Computed values

- Cs2AgCuTe2 (P-6m2): HSE06 average electron effective mass 0.15 m_0
- Ba6TiO8 (Fm-3m): PBEsol average electron effective mass 0.63 m_0
- Ag3KLiNaP2 (R3m): vdW-DF-cx (remark: doubtful) average electron effective mass 0.31 m_0
- Na2SeS (P63mc), +0.8% biaxial strain in the (10-10) plane: LMBJ average electron effective mass 0.61 m_0
- Au2GeSe3 (Cmc21), -0.75% (100) biaxial strain: rev-vdW-DF2 average electron effective mass 0.29 m_0
- BiPSe3 (P21/m), constrained to the BiAsSe3 lattice: HSE06 average electron effective mass 0.16 m_0
- C6H8B2Te4 (P-1), under an applied pressure of 0.5 GPa: r²SCAN+D3(BJ) average electron effective mass 1.41 m_0
- calcium chromate (Imma): r2SCAN average electron effective mass 2.67 m_0